DFT results

When Ga2AlInP3As (Cm) is calculated with PET-OMat-S+D3(BJ) (machine-learned potential), the transverse speed of sound in a polycrystal is 3.049 km/s and the elastic Debye temperature is 360.3 K.
When the neutral V<sub>Al</sub> defect in orthorhombic AlInLa (Pnma) (24-atom cell) is calculated with r2SCAN meta-GGA, the mean outward shift of the defect site's first shell of neighbours is 0.071 Å and the largest shift of a host atom is 0.397 Å.
We ran optB88-vdW on Bi substituting for Sb in MgPd2Sb (Fm-3m) (1 in 8) (remark: doubtful: it includes the strain energy of another functional's geometry) and found that its substitution energy is 0.45 eV.
We ran HSE06 hybrid DFT on the (1 1 0) surface of tetragonal Ir<sub>3</sub>Ti<sub>2</sub>Ca (P4/mmm) (8.6 Å film) (remark: doubtful: it includes the strain energy of another functional's geometry) and found that its surface energy is 1.96 J/m².
When the (100) surface of Cs5HBr4 (I4/mmm) (10.1 Å film) is calculated with r2SCAN+D3(BJ)+SOC (remark: doubtful: it includes the strain energy of another functional's geometry), the surface energy is 0.21 J/m².
We ran optPBE-vdW on the Sr<sub>Np</sub> defect in trigonal NpH<sub>3</sub> (P-3m1) (1 in 12) (remark: doubtful: it includes the strain energy of another functional's geometry) and found that its substitution energy is -0.34 eV.
When Al substituting for In in ZrIr2In (I4/mmm) (1 in 8) is calculated with AM05, the density of states within about 0.4 eV of the Fermi level is 0.260 states/eV per atom.
We ran HSE12 on substitutional arsenic on the selenium site (As_Se) (site 2 of 2) in Pb3SSeTe (P3m1, no. 156) (1 in 6) and found that its calculated widest gap near the Fermi level is 0.790 eV and its calculated gap between filled and empty levels is 0.000 eV.
We ran DFT-LDA on cubic CdZnCu<sub>4</sub>O<sub>8</sub> (F-43m) (remark: doubtful: it includes the strain energy of another functional's geometry) and found that its energy of mixing from Cu2ZnO4 and Cu2CdO4 in the Fd-3m structure is 9.394 meV/atom.
We ran AM05 on the (0001) surface of MnNi3 (P63/mmc) (8.1 Å film) and found that its density of states within about 0.2 eV of the Fermi level is 1.396 states/eV per atom, its spin polarisation near the Fermi level is -29.71 % and its largest spin moment on one atom is 3.567 μB.
We ran r2SCAN meta-GGA on a neutral Rh vacancy (8-fold site) in Mg4Rh3Ni (R-3m) (32-atom cell) and found that its mean outward shift of the defect site's first shell of neighbours is -0.024 Å and its largest shift of a host atom is 0.029 Å.
When the (1 1 0) surface of tetragonal IrMnHf<sub>2</sub> (P4/mmm) (4.5 Å film) is calculated with HSE06 hybrid DFT (remark: doubtful: it includes the strain energy of another functional's geometry), the surface energy is 1.51 J/m².
We ran DFT (PBEsol) on the neutral Te<sub>Se</sub> defect in orthorhombic ordered CdSe<sub>0.4</sub>Te<sub>0.6</sub> (Imm2) (30-atom cell, from the pure elements) and found that its formation energy is 0.37 eV.
When rhombohedral Al<sub>2</sub>Ga<sub>3</sub>P<sub>4</sub>Sb (R3m) is calculated with DFT (PBEsol), the lowest optical phonon at the zone centre (negative if imaginary) is 39.87 cm⁻¹.
When the (1 0 0) surface of tetragonal Li<sub>2</sub>RbF<sub>3</sub> (I4/mmm) (3.9 Å film) is calculated with DFT (PBEsol), the ionization energy is 6.92 eV.
We ran r2SCAN meta-GGA on the Si<sub>Al</sub> defect (site 1 of 5) in trigonal Al<sub>5</sub>ScN<sub>6</sub> (P3m1) (1 in 20) and found that its substitution energy is 1.96 eV.
We ran DFT (PBEsol) on Mn substituting for Co in Sc3Co2Ga (P4/mmm) (1 in 8) (remark: doubtful) and found that its net spin moment of the cell is 1.516 μB.
We ran r2SCAN+D3(BJ)-ATM on triclinic Zn<sub>3</sub>Mg<sub>2</sub>S<sub>2</sub>O<sub>3</sub> (P1) and found that its hole mass (harmonic mean over directions) is 0.804 m_e and its energy of mixing from Mg2Zn3O5 and Mg2Zn3S5 in the C2 structure is 59.23 meV/atom.
When tetragonal CdCsBrCl<sub>2</sub> (P4/mmm) is calculated with r2SCAN meta-GGA, the electron effective mass is 0.24 electron masses.
When CsRbMg2Bi2 (P4mm) is calculated with HSE06 hybrid DFT, the calculated widest gap near the Fermi level is 0.910 eV and the calculated gap between filled and empty levels is 0.910 eV.
We ran r2SCAN meta-GGA on monoclinic Ba<sub>2</sub>Ge<sub>2</sub>As<sub>3</sub>P (C2) and found that its volume is 27.9 Å³ per atom.
When monoclinic Cu<sub>2</sub>Ba<sub>2</sub>O<sub>3</sub> (C2/m) is calculated with HSE06 hybrid DFT, the calculated smallest direct gap is 3.710 eV.
When monoclinic Sr<sub>2</sub>P<sub>2</sub>O<sub>7</sub> (C2/m) is calculated with DFT (PBEsol), the formation energy is -2.81 eV per atom.
When the (0 0 1) surface of orthorhombic RuYO<sub>3</sub> (Pnma) (5.1 Å film) is calculated with HSE06 hybrid DFT, the largest spin moment on one atom is 1.875 μB.